amorphous indium zinc oxide with an atomic In:Zn ratio of 5:1, O atom (bonded to 2 In and 2 Zn at 2.00 to 2.26 Å), defect-free, quenched sample 4; DFT-r2SCAN (remark: such values missed their lab check; a learned potential made the glass); quadrupole coupling C_Q of ¹⁷O -1.77 MHz; field-gradient asymmetry η 0.30
glassy Ga₂O₃, O atom (bonded to 3 Ga at 1.86 to 2.02 Å) (the higher in coupling of 2 such), defect-free, quenched sample 6; HSE06 on r²SCAN geometries (remark: such values missed their lab check; a learned potential made the glass); quadrupole coupling C_Q of ¹⁷O 6.13 MHz
glassy InGaZnO₄, O atom (bonded to 1 In and 2 Ga; 2.92 Å from the defect) at an O vacancy holding one H (charge -1; as H on metal; the missing O was bonded to 1 Ga and 3 Zn; nearest metals Zn at 1.6 Å, Zn at 1.8 Å, Ga at 1.9 Å, Zn at 2.0 Å and In at 3.4 Å); DFT-r2SCAN (remark: such values missed their lab check; a learned potential made the glass; metals trap two of the electrons, and in HSE06 such forms are almost never as stable as charge +1); quadrupole coupling C_Q of ¹⁷O 5.42 MHz; field-gradient asymmetry η 0.64
amorphous indium gallium oxide with an atomic In:Ga ratio of 2:1, O atom (bonded to 2 In and 1 Ga at 1.84 to 2.57 Å), defect-free, quenched sample 8; DFT-r2SCAN (remark: such values missed their lab check; a learned potential made the glass); quadrupole coupling C_Q of ¹⁷O 4.44 MHz; field-gradient asymmetry η 0.87
amorphous gallium zinc oxide with an atomic Ga:Zn ratio of 1:2, O atom (bonded to 2 Ga and 1 Zn; 3.32 Å from the defect) at an O vacancy holding two H (charge +2; as one H on metal and a hydroxyl; the missing O was bonded to 4 Zn; nearest metals Zn at 1.8 Å, Zn at 1.9 Å, Zn at 2.1 Å, Zn at 2.4 Å and Zn at 3.4 Å); DFT-r2SCAN (remark: such values missed their lab check; a learned potential made the glass); quadrupole coupling C_Q of ¹⁷O 4.58 MHz; field-gradient asymmetry η 0.57
non-crystalline In–Ga–Zn oxide with [In]:[Ga]:[Zn] = 3:2:1, O atom (bonded to 1 In, 1 Ga and 1 Zn at 1.85 to 2.03 Å), defect-free, quenched sample 6; HSE06 on r²SCAN geometries (remark: such values missed their lab check; a learned potential made the glass); quadrupole coupling C_Q of ¹⁷O 5.83 MHz
amorphous indium zinc oxide with an atomic In:Zn ratio of 1:2, O atom (bonded to 2 In and 2 Zn at 1.92 to 2.33 Å), defect-free, quenched sample 5; HSE06 on r²SCAN geometries (remark: such values missed their lab check; a learned potential made the glass); quadrupole coupling C_Q of ¹⁷O -2.81 MHz
amorphous gallium zinc oxide with an atomic Ga:Zn ratio of 5:1, O atom (bonded to 2 Ga and 1 Zn; to 3 Ga and 1 Zn without the defect; 3.62 Å from the defect) at an O vacancy (charge +2; the missing O was bonded to 3 Ga; nearest metals Ga at 2.2 Å, Ga at 2.5 Å, Ga at 2.6 Å, Ga at 3.1 Å and Zn at 3.1 Å); DFT-r2SCAN (remark: such values missed their lab check; a learned potential made the glass); quadrupole coupling C_Q of ¹⁷O 3.25 MHz; field-gradient asymmetry η 0.64
amorphous In-Ga-Zn oxide (In:Ga:Zn = 1:3:6), O atom (bonded to 1 Ga and 3 Zn; 3.18 Å from the defect) at an O vacancy (charge +2; the missing O was bonded to 1 Ga and 3 Zn; nearest metals Zn at 2.3 Å, Zn at 2.5 Å, Zn at 2.6 Å, Ga at 2.8 Å and Zn at 3.2 Å); HSE06 on r²SCAN geometries (remark: such values missed their lab check; a learned potential made the glass; includes a lasting rearrangement of the glass); quadrupole coupling C_Q of ¹⁷O -3.50 MHz
amorphous In-Ga-Zn oxide (In:Ga:Zn = 5:1:3), O atom (bonded to 3 In and 1 Zn; 2.79 Å from the defect) at an O vacancy (charge +2; the missing O was bonded to 2 In and 2 Zn; nearest metals In at 2.1 Å, Zn at 2.4 Å, In at 2.5 Å, Zn at 2.7 Å and Zn at 2.9 Å); DFT-r2SCAN (remark: such values missed their lab check; a learned potential made the glass; includes a lasting rearrangement of the glass; the sign means little, as η is near 1); quadrupole coupling C_Q of ¹⁷O 2.43 MHz; field-gradient asymmetry η 0.93
non-crystalline In–Ga–Zn oxide with [In]:[Ga]:[Zn] = 2:3:1, O atom (bonded to 4 In; 2.87 Å from the defect) at an O vacancy (charge 0; the missing O was bonded to 2 In, 1 Ga and 1 Zn; nearest metals Zn at 1.6 Å, Ga at 1.7 Å, In at 2.4 Å, In at 2.6 Å and In at 3.5 Å); DFT-r2SCAN (remark: such values missed their lab check; a learned potential made the glass); quadrupole coupling C_Q of ¹⁷O -1.34 MHz; field-gradient asymmetry η 0.72
non-crystalline In–Ga–Zn oxide with [In]:[Ga]:[Zn] = 1:3:2, O atom (bonded to 2 Ga and 1 Zn; 3.03 Å from the defect) at an O vacancy holding one H (charge -1; as H on metal; the missing O was bonded to 2 Ga and 1 Zn; nearest metals Ga at 1.5 Å, Ga at 1.6 Å, Zn at 2.0 Å, Ga at 3.5 Å and Zn at 3.5 Å); HSE06 on r²SCAN geometries (remark: such values missed their lab check; a learned potential made the glass; metals trap two of the electrons, and in HSE06 such forms are almost never as stable as charge +1; the sign means little, as η is near 1); quadrupole coupling C_Q of ¹⁷O -3.85 MHz
amorphous indium gallium oxide with an atomic In:Ga ratio of 3:1, O atom (bonded to 2 In and 2 Ga; 3.93 Å from the defect) at an O vacancy holding one H (charge +1; as H on metal; the missing O was bonded to 3 In and 1 Ga; nearest metals Ga at 2.0 Å, In at 2.1 Å, In at 2.2 Å, In at 2.4 Å and In at 3.6 Å); DFT-r2SCAN (remark: such values missed their lab check; a learned potential made the glass); quadrupole coupling C_Q of ¹⁷O 1.06 MHz; field-gradient asymmetry η 0.19
amorphous Ga-Zn oxide (Ga:Zn = 1:1), O atom (bonded to 1 Ga and 2 Zn at 1.84 to 2.01 Å), defect-free, quenched sample 6; HSE06 on r²SCAN geometries (remark: such values missed their lab check; a learned potential made the glass); quadrupole coupling C_Q of ¹⁷O 2.58 MHz
amorphous gallium zinc oxide with an atomic Ga:Zn ratio of 1:5, O atom (bonded to 4 Zn at 1.84 to 2.09 Å), defect-free, quenched sample 5; DFT-r2SCAN (remark: such values missed their lab check; a learned potential made the glass); quadrupole coupling C_Q of ¹⁷O 0.93 MHz; field-gradient asymmetry η 0.76
amorphous gallium zinc oxide with an atomic Ga:Zn ratio of 2:1, O atom (of a hydroxyl; neighbours Zn at 2.02 Å (which has 4 O), Zn at 2.11 Å (5 O), Ga at 2.23 Å (4 O); H at 0.967 Å; 0.97 Å from the defect) at interstitial H (charge -1; as a hydroxyl; nearest metals Ga at 2.5 Å, Zn at 2.5 Å, Zn at 2.5 Å, Ga at 3.0 Å and Ga at 3.0 Å); HSE06 on r²SCAN geometries (remark: such values missed their lab check; a learned potential made the glass; metals trap two of the electrons; includes a lasting rearrangement of the glass); quadrupole coupling C_Q of ¹⁷O -6.97 MHz; field-gradient asymmetry η 0.57
amorphous In-Ga oxide (In:Ga = 1:2), O atom (bonded to 2 In and 2 Ga at 1.94 to 2.36 Å), defect-free, quenched sample 7; DFT-r2SCAN (remark: such values missed their lab check; a learned potential made the glass; the sign means little, as η is near 1); quadrupole coupling C_Q of ¹⁷O -2.31 MHz; field-gradient asymmetry η 0.93
amorphous indium gallium oxide with an atomic In:Ga ratio of 1:5, O atom (bonded to 1 In and 2 Ga; to 3 Ga without the defect; 2.06 Å from the defect) at an O vacancy holding one H (charge +1; as H on metal; the missing O was bonded to 1 In and 2 Ga; nearest metals Ga at 1.7 Å, In at 2.2 Å, Ga at 2.8 Å, Ga at 3.0 Å and Ga at 3.3 Å); DFT-r2SCAN (remark: such values missed their lab check; a learned potential made the glass; includes a lasting rearrangement of the glass); quadrupole coupling C_Q of ¹⁷O 5.60 MHz; field-gradient asymmetry η 0.57
non-crystalline In–Ga–Zn oxide with [In]:[Ga]:[Zn] = 2:1:2, O atom (bonded to 2 In and 1 Zn; 3.38 Å from the defect) at interstitial H (charge -1; as a hydroxyl; nearest metals Zn at 2.3 Å, Zn at 2.4 Å, In at 2.4 Å, Zn at 2.5 Å and Ga at 3.3 Å); DFT-r2SCAN (remark: such values missed their lab check; a learned potential made the glass; it may ionize in a larger cell; metals trap two of the electrons, and in HSE06 such forms are almost never as stable as charge +1); quadrupole coupling C_Q of ¹⁷O 4.65 MHz; field-gradient asymmetry η 0.27
amorphous In-Zn oxide (In:Zn = 2:1), O atom (bonded to 1 In and 3 Zn; to 2 In and 3 Zn without the defect; 3.33 Å from the defect) at an O vacancy holding two H (charge 0; as two H on metals; the missing O was bonded to 2 In and 2 Zn; nearest metals Zn at 2.1 Å, In at 2.3 Å, In at 2.5 Å, In at 3.0 Å and Zn at 3.3 Å); HSE06 on r²SCAN geometries (remark: such values missed their lab check; a learned potential made the glass; includes a lasting rearrangement of the glass); quadrupole coupling C_Q of ¹⁷O 2.16 MHz
amorphous indium zinc oxide with an atomic In:Zn ratio of 1:5, O atom (bonded to 2 In and 1 Zn; 3.19 Å from the defect) at an O vacancy holding two H (charge 0; as two H on metals; the missing O was bonded to 2 In and 2 Zn; nearest metals Zn at 1.9 Å, In at 2.2 Å, In at 2.5 Å, Zn at 2.7 Å and Zn at 3.6 Å); HSE06 on r²SCAN geometries (remark: such values missed their lab check; a learned potential made the glass); quadrupole coupling C_Q of ¹⁷O 5.30 MHz
non-crystalline In–Ga–Zn oxide with [In]:[Ga]:[Zn] = 1:4:1, O atom (bonded to 1 In, 1 Ga and 1 Zn; 2.64 Å from the defect) at interstitial H (charge -1; as H on metal; nearest metals Ga at 1.6 Å, Ga at 1.8 Å, Zn at 2.8 Å, Ga at 3.1 Å and In at 3.2 Å); LAK on r²SCAN geometries (remark: such values missed their lab check; a learned potential made the glass; usually not the lowest form at this charge; the sign means little, as η is near 1); quadrupole coupling C_Q of ¹⁷O 4.84 MHz
non-crystalline In–Ga–Zn oxide with [In]:[Ga]:[Zn] = 2:1:1, O atom (bonded to 1 In, 1 Ga and 2 Zn; to 1 In, 1 Ga and 1 Zn without the defect; 2.68 Å from the defect) at an O vacancy (charge 0; the missing O was bonded to 1 In and 2 Ga; nearest metals Ga at 1.1 Å, Ga at 1.7 Å, In at 2.6 Å, In at 3.0 Å and Zn at 3.3 Å); HSE06 on r²SCAN geometries (remark: such values missed their lab check; a learned potential made the glass); quadrupole coupling C_Q of ¹⁷O 3.03 MHz